DFT results

| compound | symmetry | theory | remark | E_mix (ref. Cs2NaAlF6 and Cs2NaAlBr6, both Fm-3m) [meV atom⁻¹] |
|---|---|---|---|---|
| Cs2NaAlBr3F3 | Fmm2 | r2SCAN+D3(BJ) | doubtful: the cell and its end members may not have kept one structure | 48.22 |
| Cs2NaAlBrF5 | I4mm | HSE06 | doubtful: it includes the strain energy of another functional's geometry | 62.17 |